| compound | space group | system | theory | remark | formation energy [eV/atom] | experiment |
|---|---|---|---|---|---|---|
| orthorhombic SrSO | Imm2, No. 44 | - | hybrid DFT (HSE06) | - | -1.79 | - |
| trigonal LaAu2CuGa2 | P-3m1, No. 164 | - | DFT (PBEsol) | - | -0.51 | - |
| cubic TiCoPtAl | F-43m, No. 216 | - | DFT (PBEsol) | - | -0.75 | - |
| orthorhombic Ca2PtCuAl4 | Amm2, No. 38 | - | hybrid DFT (HSE06) | - | -0.63 | - |
| orthorhombic Ba2CuP2 | Cmc21, No. 36 | - | DFT (PBEsol) | - | -0.77 | - |
| orthorhombic Hg3MgS4 | Amm2, No. 38 | - | DFT (LDA) | - | -0.59 | - |
| hexagonal Tl3Bi | P63/mmc, No. 194 | - | DFT (PBEsol) | - | 0.05 | - |
| Ru7Sn3 | C2/m | - | DFT (r2SCAN) | - | 0.19 | - |
| tetragonal Co8Ag | I4/mmm, No. 139 | - | DFT (r2SCAN) | doubtful: it includes the strain energy of another functional's geometry | 0.16 | - |
| hexagonal V2AlN | P63/mmc, No. 194 | - | DFT (r2SCAN) | - | -0.89 | - |
| trigonal CsSnBiBr6 | P-31m, No. 162 | - | DFT (r2SCAN) | - | -1.18 | - |
| monoclinic MoIrCo | P21/m, No. 11 | - | RPA@r2SCAN | doubtful: it includes the strain energy of another functional's geometry | -0.13 | - |
| orthorhombic Al8P5As3 | Amm2, No. 38 | ordered Amm2 structure with 54% unlike-atom pairs | SOGGA11 | - | -0.71 | - |
| YAgSSe | P21 | - | hybrid DFT (HSE06) | - | -1.48 | - |
| rhombohedral Cd5Zn3Se6Te2 | R3m, No. 160 | - | DFT (PBEsol) | - | -0.51 | - |
| HoFe3B2 | P6/mmm | - | DFT (r2SCAN) | doubtful | -0.20 | - |
| hexagonal CsGdS2 | P63/mmc, No. 194 | - | SOGGA | - | -1.85 | - |
| cubic TaW2 | Fd-3m, No. 227 | - | DFT (PBEsol) | - | 0.08 | - |
| hexagonal Ti4InSn | P-6m2, No. 187 | - | DFT (PBEsol) | - | -0.29 | - |
| tetragonal MgCu2Ga | I-4m2, No. 119 | - | DFT (LDA) | - | -0.06 | - |
| orthorhombic Zr2AgAuZn4 | Amm2, No. 38 | - | DFT (PBEsol) | - | -0.31 | - |
| rhombohedral Cd3Hg2SSe4 | R3m, No. 160 | - | MS-PBEl | - | -0.42 | - |
| MgS | F-43m | - | DFT (r2SCAN) | - | -1.66 | MgS (niningerite, Fm-3m): formation enthalpy = -348 kJ/mol (298.15 K) |
| orthorhombic Ti2Pt3Ni3 | Pmmm, No. 47 | - | DFT (PBEsol) | - | -0.74 | - |